PBEsol run on La2Ni4AgP3 (P-4m2), neutral Ag-on-Ni antisite (site 3 of 3), 30-atom cell finished: electronic density of states near the Fermi level (within about 0.4 eV) = 0.550 states/eV per atom
LDA run on tin ditelluride (Pa-3), (110) surface, 7.9 Å thick film (remark: doubtful: the cells may differ in a second way, such as a distortion that only some of them made, so their differences needn't come from the stated change) finished: EA = 4.41 eV
PET-MAD-S 1.6 (machine-learned potential) run on NbW4Mo (Amm2) finished: formation energy per atom = -0.03 eV atom⁻¹
HSE12+SOC run on Hf2IrSi2 (Immm), (100) surface, 7.5 Å thick film finished: work function Φ = 4.37 eV
PBEsol+D3 run on Cu2Sb2S5 (C2/m) finished: electronic density of states near the Fermi level (within about 0.2 eV) = 0.572 states/eV per atom
r2SCAN run on Mg2Al3GaGe2N8 (Cm) finished: Ga–neighbour distance averaged over the 4 closest atoms = 1.962 angstrom, Al–neighbour distance averaged over the 4 closest atoms = 1.910 angstrom
r2SCAN+SOC run on Sc3GeTe2 (Fddd), (001) surface, 6.0 Å film (remark: doubtful: it includes the strain energy of another functional's geometry) finished: surface energy σ = 1.42 J/m²
PBE0 run on cristobalite-type PNO (I2_12_12_1), As-on-P substitution, site fraction 1/12 (remark: doubtful: the cell isn't fully relaxed) finished: calculated widest band gap in the vicinity of the Fermi level = 6.717 eV, calculated electronic gap between occupied and empty levels = 6.717 eV
r2SCAN run on Ca2SeTe (P4/mmm), neutral vacancy on the Ca sublattice (next to 2 Se and 4 Te), 32-site supercell (remark: doubtful) finished: total spin magnetic moment of the cell = 0.249 μ_B, largest local spin magnetic moment μ_spin = 0.030 μ_B
PBEsol run on cubic rubidium nickel fluoride (Pm-3m), neutral vacancy on the Ni sublattice, 30-site supercell (remark: doubtful: the moment doesn't fit the electron count, so bands are partly filled on this k-mesh) finished: total spin magnetic moment of the cell = 1.435 μ_B, largest local spin magnetic moment μ_spin = 1.670 μ_B
mBEEF run on LaMn2Al2C (P4/mmm), neutral vacancy on the La sublattice, 24 atoms per supercell, pure elements as reference (remark: doubtful: it includes the strain energy of another functional's geometry) finished: E_f = 2.70 eV
SevenNet-0 (machine-learned potential) run on GdNiAl (P-62m) finished: V/N = 18.6 Å³/atom